First-principles data

Q: What does r²SCAN give for Sr$_{6}$Ca$_{2}$N$_{4}$Se (R3m) (ε$_{biax}$ = +1.6% in the (0001) plane)?
A: The V/N is 27.3 Å3/atom.

Task: estimate the GGA-PBEsol result for Al3P2As (Imm2) (-0.8% biaxial strain in the (001) plane) (remark: without LO-TO splitting).
Answer: highest optical phonon frequency at Γ 436 cm^-1

Task: estimate the r2SCAN+D3(BJ)-ATM result for Ca$_{2}$AlNbO$_{6}$ (Fm-3m).
Answer: orientationally averaged effective hole mass (harmonic average) 1.147 m_e and highest phonon frequency at q = 0 for the cell used in the calculation 915.6 cm^-1

Task: estimate the PBEsol+DMFT result for YCoAl5 (P4/mmm) (+3% uniaxial strain along [100]).
Answer: maximum PM-phase persistent d-shell moment 0.036 Bohr magnetons, highest instantaneous on-site magnetic moment of the d electrons 1.329 Bohr magnetons and m*/m$_{band}$ 1.097

Q: What does mBEEF give for Al3BP3As (Pmm2) (+0.75% biaxial strain in the (001) plane)?
A: The calculated energy gap is 1.31 eV.

Q: What does GGA-PBEsol give for ordered Pb$_{2}$Si$_{0.5}$Ge$_{2.5}$ (Cm)?
A: The Θ$_{D}$ (elastic) is 194.4 K.

Q: What does GGA-PBEsol give for FeB-type ZrGe (remark: without LO-TO splitting)?
A: The highest optical phonon frequency at Γ is 264 cm^-1.

Q: What does PBE0 give for RbTlInNbTe$_{4}$ (I222)?
A: The calculated energy gap is 2.27 eV.

Q: What does HSE06 give for NaCdP (F-43m)?
A: The calculated energy gap is 0.89 eV.

Task: estimate the GGA-PBEsol result for Y$_{2}$O$_{2}$Te (I4/mmm) (ε$_{biax}$ = +0.8% in the (110) plane).
Answer: strain energy E$_{s}$ 1.184 meV/atom and average in-plane stress (tensile positive) 1.379 GPa

Task: estimate the BLYP result for NaRhS$_{2}$ (R-3m).
Answer: effective mass of electrons 0.37 m_e

Task: estimate the LDA result for Zn2SnSiAs4 (I-42m) (at 1 GPa).
Answer: lowest optical phonon frequency at Γ (imaginary shown as negative) 63.06 cm^-1

Task: estimate the PBEsol+DMFT result for YRh2AlGa (Fmm2).
Answer: maximum PM-phase persistent d-shell moment 0.039 Bohr magnetons, highest instantaneous on-site magnetic moment of the d electrons 1.157 Bohr magnetons and m*/m$_{band}$ 1.032

Task: estimate the GGA-PBEsol result for Mg$_{2}$Cd$_{3}$ZnS$_{6}$ (C222).
Answer: formation energy per atom -0.93 eV atom⁻¹

Q: What does HSE12+SOC give for HgSnZn2Te4 (I-4)?
A: The effective mass of electrons is 0.22 m_e.

Task: estimate the GFN1-xTB (tight binding) result for WMoS4 (P-6m2) (+4.5% biaxial strain in the (0001) plane) (remark: doubtful: it relaxed to a cell whose proportions differ from the given one's by over 8%).
Answer: strain energy E$_{s}$ 43.23 meV/atom and average in-plane stress (tensile positive) 8.279 GPa